Calculated properties

| Crystal | Symmetry | Case | Theory | Electron work function [eV] | lab value |
|---|---|---|---|---|---|
| B3W | P-3m1, no. 164 | (11-20) facet | r2SCAN | 4.83 | - |
| B5NbSc2 | Cmcm, no. 63 | (1 0 1) facet | r2SCAN | 3.77 | - |
| Ge8Ir8Nb3Ta3V2 | Pmm2, no. 25 | (0 1 0) facet | r2SCAN | 4.42 | - |
| In5N4O | P-3m1, no. 164 | (0001) facet | r2SCAN | 4.24 | - |
| C3NbSc2 | Immm, no. 71 | (1 2 1) facet | r2SCAN | 2.99 | - |
| BeReTaW | F-43m, no. 216 | (2 1 0) facet | r2SCAN | 4.04 | - |
| Al3OsTa2 | P63/mmc, no. 194 | (10-10) facet | PBEsol | 4.12 | - |
| La2LiMg3 | R-3m, no. 166 | (01-15) facet | r2SCAN | 3.17 | - |
| C49-Si2Ti | - | (1 0 1) facet | r2SCAN+rVV10 | 4.29 | Si2Ti (Fddd): work function 3.95 eV |
| Li2Sb3Ti3 | P63/mcm, no. 193 | (0001) facet | r2SCAN | 3.58 | - |
| Al3Sr | Cmcm, no. 63 | (0 0 1) facet | r2SCAN | 3.58 | - |
| TiTaPt4Zn2 | P4/mmm | (113) surface | r2SCAN | 4.54 | - |
| InZn | P63/mmc, no. 194 | (21-30) facet | r2SCAN+rVV10 | 4.20 | - |
| ZrTa2S6 | C2/m | (001) surface | r2SCAN+rVV10 | 5.33 | - |
| Mo2C | Pbcn | (121) surface | LDA | 4.94 | Mo2C (phase not stated): work function 4.74 eV |
| Ti2Nb2C3N | R-3m | (01-18) surface | r2SCAN | 3.46 | - |